{"formula": "orthorhombic CaPtAg", "sg": "Imma", "xc": "r2SCAN", "mean Bader charge (Ca) [e]": 1.38, "mean Bader charge (Pt) [e]": -1.07, "mean Bader charge (Ag) [e]": -0.31}
{"formula": "orthorhombic Ni₅Zn₂", "sg": "Cccm", "xc": "r2SCAN", "mean Bader charge (Ni) [e]": -0.12, "mean Bader charge (Zn) [e]": 0.31}
{"formula": "tetragonal CaMgRh₂Ge₂", "sg": "P4mm", "xc": "r2SCAN", "mean Bader charge (Ca) [e]": 1.36, "mean Bader charge (Mg) [e]": 1.51, "mean Bader charge (Rh) [e]": -0.78, "mean Bader charge (Ge) [e]": -0.65}
{"formula": "orthorhombic Tl₂AgBrCl₃", "sg": "Amm2", "xc": "r²SCAN+rVV10", "mean Bader charge (Tl) [e]": 0.74, "mean Bader charge (Ag) [e]": 0.72, "mean Bader charge (Br) [e]": -0.47, "mean Bader charge (Cl) [e]": -0.58}
{"formula": "orthorhombic TaNbGe", "sg": "Fmmm", "xc": "r2SCAN", "mean Bader charge (Ta) [e]": 0.59, "mean Bader charge (Nb) [e]": 0.71, "mean Bader charge (Ge) [e]": -1.30}
{"formula": "trigonal NaCaBiCl₆", "sg": "P3̄1c", "xc": "r²SCAN+rVV10", "mean Bader charge (Na) [e]": 0.89, "mean Bader charge (Ca) [e]": 1.60, "mean Bader charge (Bi) [e]": 1.77, "mean Bader charge (Cl) [e]": -0.71}
{"formula": "CsNdS2", "sg": "R-3m", "xc": "r²SCAN+rVV10", "mean Bader charge (Cs) [e]": 0.79, "mean Bader charge (Nd) [e]": 1.97, "mean Bader charge (S) [e]": -1.38}
{"formula": "triclinic PdC₁₀N₂H₈Br₂Cl₂", "sg": "P1̄", "xc": "r²SCAN+rVV10", "mean Bader charge (N) [e]": -1.28, "mean Bader charge (H) [e]": 0.12, "mean Bader charge (Pd) [e]": 0.74, "mean Bader charge (C) [e]": 0.20, "mean Bader charge (Br) [e]": -0.03, "mean Bader charge (Cl) [e]": -0.56}